Simulation summary

HSE06 hybrid DFT gives MnTi2S6 (P-3m1) a computed band gap of 0.69 eV.